Computed values

* reaction cyclo[CH2CH2CHCHCH]* → CpH* + H* on Al-terminated θ-CuAl2(001): RPBE//rev-vdW-DF2 (remark: not checked against measurements) energy change of the surface reaction, each species adsorbed on its own 0.38 eV
* a free-standing (110) film of 4 cation layers cut from non-polar orthorhombic (Pbcn) HfO2, indexed on a 4.9 × 5.7 × 5.2 Å cell, with 3 H2O taken up on each face per 39 Å² cell: r2SCAN+rVV10 (remark: not checked against measurements) (d_1,2 − d_bulk)/d_bulk for cation planes numbered from the surface (mean over both sides of the slab) -0.1 %, (d_2,3 − d_bulk)/d_bulk for cation planes numbered from the surface (mean over both sides of the slab) 0.1 %
* HfO2 (polar orthorhombic Pca2₁) doped with Ca on 3.12% of the cation sublattice and charge-balanced by vacancies on 1.56% of O sites, (111) thin film, in-plane biaxial strain 0%, one Hf31CaO63 quasirandom supercell, homogeneous ferroelectric switching along the polar/spacer layer-exchange path: r²SCAN (remark: the same calculation in r2SCAN+rVV10 missed its lab check; another path to the same state is lower; real films switch at far lower fields) intrinsic coercive field from the maximum slope of the switching path, forward 13.2 MV/cm, intrinsic E_c from the steepest slope of the path (backward) 11.4 MV/cm
* amorphous Al2O3 with 7.2 OH per nm², reaction [C4H9O3P]H* + Mo(NtBu)2(NMe2)2 → [C4H9O3P]Mo(NtBu)2(NMe2)* + HNMe2 (Mo(NtBu)2(NMe2)2 = bis(tert-butylimido)bis(dimethylamido)molybdenum) at a full inhibitor layer of butylphosphonic acid (bound by BuPO3H2 + OH* → PC4H10O3* + H2O; 5.4 per nm²), 1.11 nm² cell, gas at 10 Pa: transition-state theory on ωB97M-V//r2SCAN+rVV10 (remark: not checked against measurements; one patch of a glass that a learned potential made; the reference layer relaxed to a lower form; the slab has a lower form; with estimated vibrations) log10 of the reaction probability at 250 °C -10.0
* SiCl2CH3 adsorbed on Si/Ti-terminated Ti5Si3(0001): RPBE//rev-vdW-DF2 (remark: the same calculation in rev-vdW-DF2 missed its lab check; its magnetic state may differ from rev-vdW-DF2's; the program warned about an electronic state) ΔE_f [CH4(g)/SiH4(g)/HCl(g)/H2(g) reference] -2.49 eV
* amorphous SiO2 film surface with an areal OH density of 4.1/nm², reaction [C4H7O2]* + Mo(CO)6 → [C4H7O2]Mo(CO)5* + CO at a full inhibitor layer of butanoic acid (bound by nPrCOOH + OH* → C4H7O2* + H2O; 3.4 per nm²), less one molecule per cell,, lateral cell area 1.45 nm², under 10 Pa of gas: transition-state theory on HSE06-D3(BJ)//r2SCAN+rVV10 (remark: not checked against measurements; a higher saddle may lie on the way; an unconfirmed saddle; one patch of a glass that a learned potential made; the slab has a lower form; with estimated vibrations) log10(net TOF / s⁻¹) at 150 °C, without competing reactions -6.9, log10(net TOF / s⁻¹) at 250 °C, without competing reactions -5.5, log10(net TOF / s⁻¹) at 350 °C, without competing reactions -4.5
* polar orthorhombic (Pca21) Hf0.5Zr0.5O2, (111) thin film, in-plane biaxial strain +2%, one Hf16Zr16O64 quasirandom supercell, homogeneous ferroelectric switching along the polar/spacer layer-exchange path: PBEsol (remark: not checked against measurements; another path to the same state is lower) ferroelectric switching barrier 70.7 meV per formula unit
* a rearranged form of amorphous InGaZnO4 with OH, after replacing 5.2 OH per nm² by Br, 1.16 nm² cell: rev-vdW-DF2//r2SCAN+rVV10 (remark: a rebuilt layer, which a real surface needn't reach; one patch of a glass that a learned potential made) E_vac(modified) − E_vac(unmodified), each relative to the potential deep in the slab 0.92 eV
* initially bare Cu(100), after adsorbing 11.8 N per nm², reaction 1/2 N2(g) → N(surface), 1.01 nm² cell: RPBE//r2SCAN+rVV10 (remark: r2SCAN+rVV10 missed its lab check; the slab may be too thin) ΔE_r averaged over coverage from 0 to this value 1.42 eV, average reaction energy from 7.9 per nm² to this coverage 2.42 eV
* single Li atom on freestanding monolayer h-BN with a tetravacancy (one B and its three nearest neighbours missing), adsorption geometry, 68-atom sheet under periodic boundary conditions: HSE06+rVV10 on r2SCAN+rVV10 geometries HOMO energy relative to the vacuum level on the atom's side -3.06 eV, LUMO energy relative to the vacuum level on the atom's side -2.11 eV
* orthorhombic dinickel silicide (Pnma, #62), (101) single crystal, in-plane transport perpendicular to [010], fully diffuse surface scattering (p = 0): r2SCAN + a Boltzmann size-effect model (remark: not checked against measurements; its bulk resistivity comes from a calculation that missed its lab check) electrical resistivity at T = 295 K for a square cross-section interconnect line with 5 nm width 44.5 μΩ·cm, electrical resistivity at T = 295 K for a square cross-section interconnect line with 10 nm width 31.6 μΩ·cm, electrical resistivity at T = 295 K for a square cross-section interconnect line with 20 nm width 25.2 μΩ·cm
* gas-phase silyl group transfer between GeCl4 and SiHCl3 producing GeCl3SiCl3 and HCl: PW6B95-D3(BJ)//ωB97X-D3(BJ) (remark: not checked against measurements) Δ_rH(298 K) 44.0 kJ/mol
* pair of neutral F and Te atoms in vacuum, state: lowest found, energy reference: free atoms: scalar-relativistic LDA (remark: not checked against measurements) potential energy of interaction with the atoms 0.5 Å apart 916.9 eV, potential energy of interaction with the atoms 0.6 Å apart 516.1 eV, potential energy of interaction with the atoms 0.7 Å apart 309.5 eV, potential energy of interaction with the atoms 0.8 Å apart 193.7 eV, potential energy of interaction with the atoms 0.9 Å apart 120.9 eV, potential energy of interaction with the atoms 1 Å apart 71.98 eV
* wurtzite Al0.67Sc0.33N with La on 8.33% of the cation sites, (0001) film at 0% biaxial strain, one quasi-random Al28Sc16La4N48 cell: LDA (remark: the same calculation in r2SCAN+rVV10 missed its lab check) electromechanical coupling coefficient k_t² 19.7 %
* non-crystalline In-Ga oxide of metal composition In:Ga = 3:1, In atom (with a share of the trapped electrons; neighbours O at 2.10, 2.13, 2.21 and 2.21 Å; nearest metal In at 3.11 Å; 4.67 Å from the defect) at interstitial H (charge -1; as a hydroxyl; nearest metals In at 2.5 Å, In at 2.5 Å, In at 2.8 Å, In at 3.0 Å and In at 3.1 Å): r2SCAN ΔSCF (remark: not checked against measurements; a learned potential made the glass; it may ionize in a larger cell; metals trap two of the electrons, and in HSE06 such forms are almost never as stable as charge +1; includes a lasting rearrangement of the glass; without the cell's charged background, about 0.2 eV higher per unit of positive charge) In 3d XPS binding energy shift vs. the mean over In atoms in the defect-free film -0.19 eV
* formation of [Zr(C6H6O7)(H2O)5]²⁺ from [Zr(OH)2(H2O)6]²⁺ and C6H8O7 with release of 3 H2O in aqueous solution, ligand, in any protonation state: citrate: ωB97M-V/SMD//B3LYP-D4 with no outer waters (remark: not checked against measurements, and ωB97M-V/SMD's mean absolute error on binding constants is 8.1 log units) log_10 K (25 °C) 11.3, standard Gibbs energy of reaction (Δ_rG°) at 25 °C -64.7 kJ/mol